| formula | space group | case | method | remark | result |
|---|---|---|---|---|---|
| Al2InN6Sc3 | C2 | [001] axis strained uniaxially by -3% | DFT-PBEsol | - | directional harmonic mean hole mass ⟨1/mh*⟩⁻¹ 0.512 m_e; E_strained − E_unstrained 12.03 meV/atom; uniaxial stress σ (positive in tension) -12.22 GPa |
| ordered Al0.5Ga0.5N | Pmc21 | - | DFT-PBEsol | - | directional harmonic mean hole mass ⟨1/mh*⟩⁻¹ 0.603 m_e |
| Mg3Zn2O5 | R-3m | - | DFT (LDA) | - | directional harmonic mean hole mass ⟨1/mh*⟩⁻¹ 1.161 m_e |
| AlH4Tl | C2/c | - | DFT (r2SCAN) | - | directional harmonic mean hole mass ⟨1/mh*⟩⁻¹ 0.526 m_e |
| B5N8Sc3 | C2 | using the Al3B5N8 cell parameters | DFT-PBE | doubtful | directional harmonic mean hole mass ⟨1/mh*⟩⁻¹ 1.661 m_e |
| HSi | P-3m1 | under biaxial strain of -3% in the (0001) plane | r2SCAN+D3(BJ) | doubtful | directional harmonic mean hole mass ⟨1/mh*⟩⁻¹ 0.292 m_e |
| Al2HfO6Pb | Imm2 | - | SCAN | - | directional harmonic mean hole mass ⟨1/mh*⟩⁻¹ 1.299 m_e |
| Cs2Se2Te | Cmc21 | +1.6% strain along the [010] axis, no transverse cell relaxation | DFT-PBE | - | directional harmonic mean hole mass ⟨1/mh*⟩⁻¹ 1.623 m_e; E_strained − E_unstrained 0.476 meV/atom; uniaxial stress σ (positive in tension) 0.350 GPa |
| ordered In0.75Al0.25N | Pm | [100] axis strained uniaxially by -1% | DFT (LDA) | - | directional harmonic mean hole mass ⟨1/mh*⟩⁻¹ 0.197 m_e |
| half-Heusler LiMgP | F-43m | - | r2SCAN+rVV10 | - | directional harmonic mean hole mass ⟨1/mh*⟩⁻¹ 0.417 m_e |
| MnO6Sr2Ti | Fm-3m | under biaxial strain of +2.4% in the (001) plane | DFT (LDA) | doubtful | directional harmonic mean hole mass ⟨1/mh*⟩⁻¹ 2.469 m_e |
| ordered Mg0.5Hg0.5Se | Pm | under biaxial strain of +1% in the (001) plane | DFT-PBEsol | - | directional harmonic mean hole mass ⟨1/mh*⟩⁻¹ 0.453 m_e; E_strained − E_unstrained 1.244 meV/atom; average in-plane stress (tensile positive) 0.745 GPa |
| ordered Mg1.5Zn0.5SiO4 | Pmc21 | - | DFT-PBEsol | doubtful | directional harmonic mean hole mass ⟨1/mh*⟩⁻¹ 9.232 m_e |
| Bi2S3 | Pnma | +2% uniaxial strain along [010], other dimensions held | DFT (LDA) | - | directional harmonic mean hole mass ⟨1/mh*⟩⁻¹ 1.651 m_e |
| SiSbAsO7 | P63 | at 20 GPa | r2SCAN+rVV10 | - | directional harmonic mean hole mass ⟨1/mh*⟩⁻¹ 1.219 m_e |
| ordered Cd0.5Zn0.5Se | P-4m2 | under biaxial strain of +3% in the (001) plane | DFT-PBEsol | doubtful: the result may have an error that comes from the set-up or the analysis | directional harmonic mean hole mass ⟨1/mh*⟩⁻¹ 0.263 m_e |